DFT results

[r²SCAN+U+rVV10] SnHfCo2O6 [R3]: volumetric mass density = 7.50 g/cm3, energy above the lowest-energy combination of other phases = 31 meV/atom
[r2SCAN meta-GGA] V4Nb2O9 [P1]: B0 = 177 GPa
[r2SCAN meta-GGA] (11-20) N3H12Ta3Cl10 surface [R-3m]: E_surf = 0.10 J/m²
[r²SCAN+rVV10] Fe2SeS2 [C2/c]: volumetric mass density = 4.51 g/cm3, energy above the lowest-energy combination of other phases = 85 meV/atom, cohesive energy Ec = 4.16 eV per atom, density of states at the Fermi energy = 0.31 per eV per atom
[HSE06+D3] In4Sb3As [P-43m]: calculated bandgap energy = 0.43 eV
[r²SCAN+rVV10] ThCu5Sb3 [Pm]: E_f = -0.28 eV per atom
[r2SCAN meta-GGA] (10-17) TaAg4Sb3O12 surface [R3m] (remark: may be polar): E_surf = 1.18 J/m²
[r2SCAN meta-GGA] Bi2MoO6 [Cmce]: volumetric mass density = 8.41 g/cm3, energy above the lowest-energy combination of other phases = 57 meV/atom, cohesive energy Ec = 4.69 eV per atom; vs experiment: Bi2MoO6 (γ''): density = 7.85 g/cm³ (X-ray density, X-ray diffraction)